We ran r2SCAN on HfPdTe4 (P-3m1) and found that its density of states within about 0.2 eV of the Fermi level is 0.261 states/eV per atom, its resistivity times mean free path, ρλ (mean over directions) is 70.57 10⁻¹⁶ Ω m², its resistivity times mean free path, ρλ (in the basal plane) is 65.17 10⁻¹⁶ Ω m² and its resistivity times mean free path, ρλ (along c) is 84.61 10⁻¹⁶ Ω m². When BaCa (Fd-3m) (in the BaSr lattice) is calculated with HISS+SOC (remark: doubtful), the mean Fermi velocity is 2.991 10⁵ m/s. We ran PBEsol on LaRu2Ge2 (I4/mmm) and found that its volume is 18.3 Å³/atom. When Pb3HgSeTe3 (Amm2) is calculated with HISS (remark: without LO-TO splitting), the highest zone-center phonon frequency is 145 cm-1.